Simulation summary

With rev-vdW-DF2, we obtain for the loss of one Cl atom from adsorbed RuCl2(CO)3 to the Ru(0001) surface, leaving RuCl(CO)3* and Cl*, at an aluminum precoverage of 13.8 atoms per nm² (1.02 nm² surface supercell) (remark: this method missed its lab check on clean surfaces' barriers; an adsorbed state may be short-lived; it may split as it lands) an activation barrier from the adsorbed reactant of 0.10 eV.
With optB88-vdW//rev-vdW-DF2, we obtain for the elementary step HCOOH* → CHOH* + O* on CO-covered Mo(321) with 9.0 preadsorbed CO per nm² (1.11 nm² surface supercell) (remark: the same calculation in rev-vdW-DF2 missed its lab check on clean surfaces' barriers; the surface itself rearranges; the layer has a lower arrangement that the search missed; the barrier may be too high, as the path starts above the reactants' lowest state; the layer rearranges into a higher form than its reference, and a lower one may exist; the search may have missed a lower arrangement of the layer) an activation barrier from the adsorbed reactant of 0.34 eV.